DFT results

Q: What does PBEsol give for a Hf<sub>Cu</sub> center in 3R delafossite CuO<sub>2</sub>Y (site fraction 1/7) (remark: doubtful: two programs disagree under PBEsol)?
A: The substitution energy is -0.7 eV.

Q: What does LDA give for the (11-20) surface of MgCd3STe3 [P3m1] (6.7 Å film)?
A: The IP is 5.7 eV.

Q: What does HLE17 give for monoclinic InNbO<sub>4</sub>?
A: The computed largest spacing between adjacent energy levels near the Fermi level is 3.511 eV and the computed energy gap between occupied and unoccupied states is 3.511 eV.

Q: What does LDA give for Si substituting for Al in Mo3Al2C [P4132] (1 in 8) (remark: doubtful: it includes the strain energy of another functional's geometry)?
A: The substitution energy is -0.1 eV.

Q: What does PBEsol give for monoclinic LaNbO<sub>8</sub>TaY [#5] (remark: doubtful)?
A: The CBM effective mass is 2.38 m0.

Task: estimate the PET-OMat-S (machine-learned potential) result for orthorhombic CoFe<sub>2</sub>Mn<sub>6</sub> [#71].
Answer: isotropic shear modulus μ (Hill approximation) 71.37 GPa, Hill-averaged Young's modulus 189.6 GPa, Γ-point frequency of the computational cell's topmost phonon branch 277.8 cm^-1, Poisson's ratio (Voigt–Reuss–Hill average) 0.328, longitudinal wave velocity of the polycrystalline aggregate 5.806 km s⁻¹ and shear sound speed (polycrystalline) 2.935 km s⁻¹

Task: estimate the r2SCAN result for P substituting for As in Ni5SiAs [P4/mmm] (1 in 4).
Answer: mean density of states in a window of roughly ±0.4 eV centred on E<sub>F</sub> 0.510 states/eV per atom

Task: estimate the HISS result for tetragonal BaBiFS<sub>2</sub> [#129].
Answer: computed band gap E<sub>g</sub> 1.5 eV

Q: What does LDA+U give for cubic CrCs<sub>2</sub>F<sub>6</sub>Na [#225]?
A: The maximum atom-resolved spin moment is 2.526 μB.

Task: estimate the HSE12s result for a Pd<sub>Rh</sub> center in L12 Rh<sub>3</sub>Ti (site fraction 1/24).
Answer: mean density of states in a window of roughly ±0.4 eV centred on E<sub>F</sub> 0.552 states/eV per atom

Q: What does HSE06 give for the (001) facet of monoclinic Pd<sub>5</sub>Pt<sub>2</sub> [#12] (film 12.2 angstroms in thickness)?
A: The mean density of states in a window of roughly ±0.2 eV centred on E<sub>F</sub> is 1.078 states/eV per atom.

Q: What does r2SCAN give for a Si<sub>P</sub> center in orthorhombic As<sub>2</sub>Ga<sub>4</sub>NP [#25] (site fraction 1/4)?
A: The substitution energy is 1.8 eV.

Task: estimate the PBEsol result for the (100) facet of tetragonal Br<sub>2</sub>CsF<sub>2</sub>Rb [#107] (film 6.2 angstroms in thickness).
Answer: surface energy per unit area 0.3 J/m^2

Q: What does HISS give for the (110) facet of tetragonal CrRu<sub>2</sub>Zn [#123] (film 8.1 angstroms in thickness) (remark: doubtful: it includes the strain energy of another functional's geometry)?
A: The surface energy per unit area is 3.2 J/m^2.

Q: What does r2SCAN give for monoclinic Co<sub>5</sub>Ni<sub>2</sub>Pt [#8]?
A: The mean density of states in a window of roughly ±0.4 eV centred on E<sub>F</sub> is 0.943 states/eV per atom, the spin polarization near the Fermi level is -69.25 % and the maximum atom-resolved spin moment is 2.024 μB.

Q: What does PBEsol give for tetragonal Mn<sub>4</sub>Ti<sub>5</sub>W [#123] (remark: without LO-TO splitting)?
A: The highest phonon wavenumber at q = 0 (without LO–TO splitting) is 332 cm^-1.

Q: What does r2SCAN give for HfPdGa2 [Pnma]?
A: The lattice parameter a is 6.556 Å, the unit cell dimension b is 4.067 Å, the lattice parameter c is 9.829 Å, the ρ is 10.76 g cm⁻³, the average nearest-neighbor distance is 2.605 Å and the shortest interatomic contact is 2.517 Å.

Q: What does PBEsol give for tetragonal As<sub>4</sub>GaIn<sub>4</sub>Sb [#119]?
A: The formation enthalpy is -0.2 eV per atom.

Task: estimate the MS-PBEl result for an O<sub>i</sub><sup>0</sup> center in rhombohedral Pt<sub>3</sub>Sr [#166] (36-atom supercell).
Answer: mean density of states in a window of roughly ±0.4 eV centred on E<sub>F</sub> 0.549 states/eV per atom

Task: estimate the r2SCAN result for a neutral V interstitial in MgInVCl6 [P312] (27-atom cell).
Answer: largest displacement of a host atom 3.570 Å

Task: estimate the LDA result for the (100) surface of SrTe3 [P-421m] (11.6 Å film).
Answer: conduction band minimum below the vacuum level 4.3 eV

Q: What does LDA give for a Cd<sub>Al</sub> center in monoclinic Al<sub>2</sub>B<sub>5</sub>N<sub>7</sub> [#8] (site fraction 1/6)?
A: The net spin magnetization integrated over the cell is 0.999 μB and the maximum atom-resolved spin moment is 0.231 μB.

Q: What does r2SCAN give for an Al<sub>i</sub><sup>0</sup> center in orthorhombic Al<sub>5</sub>CuPtSr [#44] (32-atom supercell)?
A: The mean density of states in a window of roughly ±0.4 eV centred on E<sub>F</sub> is 0.280 states/eV per atom.

Q: What does r2SCAN give for the (010) facet of monoclinic In<sub>3</sub>PSb<sub>2</sub> [#8] (film 13.4 angstroms in thickness)?
A: The IP is 4.8 eV.